DFT results

Li2PbO2 (No. 19) by PBEsol -> enthalpy of formation -1.5 eV per atom
NiAs-type TiAs (P63/mmc) by PBE -> enthalpy of formation -0.9 eV per atom
B3P2As (No. 119), uniaxial strain ε = +0.5% along [100] by r2SCAN (remark: without LO-TO splitting) -> maximum zone-center phonon frequency (no LO-TO splitting) 790 cm^-1
cubic sodium sulfide, (001) biaxial strain, ε = +1.6% by PBE -> strain energy 1.966 meV atom⁻¹, average in-plane stress (σ_xx + σ_yy)/2 (tensile > 0) 0.936 GPa
TlGaS2 (I4/mcm) by PBEsol -> enthalpy of formation -0.6 eV per atom
SnN (No. 225) by r2SCAN -> C44 61.48 GPa
Ag2PbGeTe4 (Ama2) by AM05 (remark: doubtful) -> hole eff. mass (directional harmonic avg.) 0.191 mₑ
Mn2PtNi5 (P4/mmm) by LAK -> density of states within about 0.2 eV of the Fermi energy 0.389 states/eV per atom, spin polarisation of the electronic states near the Fermi level -27.54 %, maximum local spin moment 3.679 Bohr magnetons
W2MoSi6 (C222), +2.4% biaxial strain in the (100) plane, other dimensions held by r2SCAN (remark: doubtful: the gap is so narrow that the bands may be crossed or inverted) -> computed minimum direct band gap 0.647 eV
CoPdTe4 (P2/m), -2.4% biaxial strain in the (001) plane by PET-OMat-S (machine-learned potential) -> strain energy 6.760 meV atom⁻¹, average in-plane stress (σ_xx + σ_yy)/2 (tensile > 0) -1.974 GPa
La3C2I (No. 164) by PET-OMAD-S (machine-learned potential) -> bulk elastic modulus 72 GPa
GeSi3 (Cm), -1% biaxial strain in the (001) plane by GFN1-xTB (tight binding) -> volume per atom 22 Å³ per atom